Crystal, Symmetry, Case, Functional, Remark, Result
gallium mononitride (GaN), -, "boron replacing gallium paired with arsenic replacing nitrogen, net magnetization 1 μB (q = +1), 0 μB (q = 0)", r2SCAN meta-GGA, such values missed their lab check, "effective mode energy in charge state +1, one-dimensional +1/0 configuration coordinate 43 meV; structural relaxation energy of the q = 0 state from the atomic positions of the q = +1 state 0.54 eV; dimensionless Huang–Rhys coupling constant S for the defect relaxing in charge state 0 from its charge +1 geometry 8.4; effective mode energy in charge state 0, one-dimensional +1/0 configuration coordinate 58 meV; free-to-bound emission linewidth at 0 K (electron capture in charge state +1) 0.46 eV"
amorphous In-Ga-Zn-O (In:Ga:Zn = 1:2:1), -, "Zn atom (bonded to 4 O; 2.55 Å from the defect) at interstitial H (charge +1; as a hydroxyl; nearest metals Ga at 2.4 Å, Zn at 2.6 Å, Ga at 2.7 Å, Ga at 3.3 Å and In at 3.4 Å)", r2SCAN meta-GGA, "not checked against measurements; a learned potential made the glass; without the cell's charged background, about 0.2 eV higher per unit of positive charge; with the core hole its sign may differ", "ΔEB(Zn 1s, initial state) with respect to the pristine-film Zn average -0.16 eV; initial-state Zn 1s core-level binding energy shift relative to the same atom in the defect-free structure 0.29 eV"
polar orthorhombic Hf0.5Zr0.5O2 (space group 29) with cation-site Ba at 3.12% and compensating O vacancies on 1.56% of the O sublattice, -, "(001) film, +2% biaxial strain, Zr16Hf15BaO63 SQS cell, homogeneous polarization switching via the tetragonal phase", DFT-LDA, "not checked against measurements; the tetragonal structure is no minimum here, so the path may pass by others", "transition-state energy for polarization switching, relative to the initial polar state 54.2 meV per formula unit; ΔE between final and initial polarization states, E_final − E_initial, with dopants kept on their original sites 38.6 meV per formula unit; ½ΔP on switching, c-axis component 45.1 μC/cm²"
PbZrO3, Pbam, Ag on Zr's site, DD-RSH-CAM, this charge state isn't settled, "d_min(Ag–O), q = +1 1.96 Å; Ag displacement from the ideal lattice site, charge state +1 0.15 Å; d_min(Ag–O), q = 0 2.00 Å; Ag displacement from the ideal lattice site, charge state 0 0.08 Å; d_min(Ag–O), q = -1 1.99 Å; Ag displacement from the ideal lattice site, charge state -1 0.09 Å"
"oxidation of the Si-Si bond of cluster-model SiGe, SiF3-Si(SiH3)(GeH3)2, by peracetic acid (PAA) in water", -, "3 additional explicit water molecules, 1 M etchant, stepwise oxidation", r2SCAN-D4/SMD//B3LYP-D4, this method missed its lab check, largest free energy barrier at 25 °C measured from the reactants or any preceding minimum 31.0 kJ/mol; log10 of the Eyring rate constant per bond (s⁻¹) at 25 °C and 1 M etchant 7.4
isolated slab with 8 metal-atom layers built from bulk P21/c Hf0.5Zr0.5O2 in the (101) orientation, -, "Hf/Zr in alternate layers, double-sided adsorption, 3 H2O per side, cell area 41 Å²", LDA on r2SCAN+rVV10 geometries, not checked against measurements, excess energy over the bulk monoclinic (P21/c) polymorph and free H2O molecules at 0 K -71.2 meV per cation
intermediate in the aqueous oxidation of the Si-Si bond of SiF3-Si(GeH3)3 (a cluster model of SiGe) by peracetic acid, -, "3 further explicit waters, etchant at 1 mol/L, multistep oxidation; at this point: adduct", ωB97M-V/SMD//B3LYP-D4, -, WBI(Si–Si_leaving) 0.84; IAO partial charge of the central Si 1.68 e; IAO charge on the leaving Si -0.14 e; WBI of the newly formed Si–O bond 0.49
B-diniobium pentoxide, "C2/c, #15", nickel interstitial defect, HSE06 hybrid DFT, -, "d_min(Ni–O), q = +4 1.80 Å; d_min(Ni–O), q = +3 1.83 Å; d_min(Ni–O), q = +2 1.99 Å; d_min(Ni–O), q = +1 1.95 Å; d_min(Ni–O), q = 0 1.97 Å"
pentatitanium trisilicide (Ti5Si3), "P63/mcm, #193", "carbon interstitial defect, minimum-energy position, CN = 6 (C–Ti), via dissociation of CH4 into dissolved C and free H2", PBEsol on rescaled r2SCAN geometries, not checked against measurements, heat of solution without zero-point correction -0.71 eV; dissolution energy with r2SCAN zero-point correction -1.26 eV
Ca-doped antipolar orthorhombic Pbca Hf0.5Zr0.5O2 with 6.25% Ca on the cation sites and 3.12% charge-compensating O vacancies on the O sites, -, "in-plane lattice fixed to the polar phase's (001) plane at +2% biaxial strain, most stable orientation of this phase, one Hf15Zr15Ca2O62 special quasirandom structure", r2SCAN+rVV10, not checked against measurements, calculated band gap Eg (counting any defect levels) 4.19 eV
"In2O3:Ce (Ia-3, 6.25% of In sites, [Ce] = 1.9×10²¹ cm⁻³)", -, "neutral dopants periodically arranged on sites of symmetry 2 with 6-fold oxygen coordination, undoped lattice constants from r2SCAN, SOC omitted", HSE06 on r2SCAN geometries, "not checked against measurements; another form is close in energy, and other methods may prefer it; dopant states pin the Fermi level, so the carrier count is an estimate", Ce character of the CBM 0.7 %; difference in conduction band edge energy between spin channels (minority minus majority) 0.007 eV
low-cristobalite SiO2(101) (single-silanol coverage: 4.9 nm⁻²), -, "band of the Mo-O stretch of O bonded to Mo (mixed with the Si-O stretch of O bonded to Mo and Si; the higher in wavenumber of 2 such; one mode per cell) at the reacting site after the step O-MoOCl3* + H → O-MoOCl2* + HCl (earlier: MoOCl4 binds at O-H and loses Cl as HCl), lateral cell size 1.6 nm²", DFT (PBEsol), the product may have lower forms, mean internuclear distance r of the bonds taking part in the stretch 1.665 Å
sapphire (aluminum(III) oxide), -, "yttrium replacing aluminum paired with lanthanum replacing aluminum, charge -1, spin 1/2, about C1 symmetry, nucleus: La with 9 O at 2.18 to 3.06 Å, part of the defect, 3.37 Å from the atom with the most spin", PBEsol on HSE06 geometries, -, Voronoi atomic spin population ρ 0.206 electrons
reaction CpRh(CO)2(g) + CH3CH2OH(g) → Rh(CH3CH2O)(CO)2(g) + C5H6(g), -, -, transition-state theory with Eckart tunneling on ωB97M-V//ωB97X-D3(BJ), this method missed its lab check on rates, common logarithm of the limiting high-pressure reaction probability per collision at 100 °C -21.2; common logarithm of the limiting high-pressure reaction probability per collision at 200 °C -17.7; common logarithm of the limiting high-pressure reaction probability per collision at 300 °C -15.7; common logarithm of the limiting high-pressure reaction probability per collision at 400 °C -14.2
"hydroxylated β-Ga2O3(010) surface (5.8 terminal OH nm⁻², 5.8 bridging OH nm⁻²)", -, "reaction O-In(NMe2)2* + H2O → O-In(NMe2)(OH)* + HNMe2 (co-reactant's ligand exchange; following O-H* + In(NMe2)3 → O-In(NMe2)2* + HNMe2; the grafted In is bonded to one O and two OH of the surface), 1.37 nm² slab cell", r2SCAN+rVV10, other bonds change too, difference in zero-point energy between the separated products and the separated reactants (products minus reactants) 0.13 eV
cubic scandium sesquioxide, "Ia-3, #206", "ruthenium replacing scandium, at the 8a Wyckoff position with 6 O nearest neighbours, average distance 2.12 Å", HSE06 hybrid DFT, less sure for a partly filled d or f shell; the host's gap may be too narrow, transition level ε(+/2+) measured from the VBM 1.72 eV; transition level ε(+/2+) measured down from the CBM 3.99 eV; transition level ε(0/+) measured from the VBM 2.80 eV; transition level ε(0/+) measured down from the CBM 2.91 eV; transition level ε(-/0) measured from the VBM 3.76 eV; transition level ε(-/0) measured down from the CBM 1.95 eV